First-principles data

| Crystal | Symmetry | Theory | Result |
|---|---|---|---|
| CrPoBr | P3m1 | r2SCAN+rVV10 | bromine electric field gradient (Vzz) -2.09 ×10²¹ V/m²; asymmetry parameter of the electric field gradient at Br 0.00; Br quadrupolar coupling magnitude 15.6 MHz; highest pure quadrupole resonance frequency of bromine 7.80 MHz |
| C10H6AgNO2 | C2/c | r2SCAN+rVV10 | silver electric field gradient (Vzz) 15.4 ×10²¹ V/m²; asymmetry parameter of the electric field gradient at Ag 0.41; nitrogen electric field gradient (Vzz) -7.54 ×10²¹ V/m²; asymmetry parameter of the electric field gradient at N 0.16; N quadrupolar coupling magnitude 3.73 MHz; highest pure quadrupole resonance frequency of nitrogen 2.94 MHz |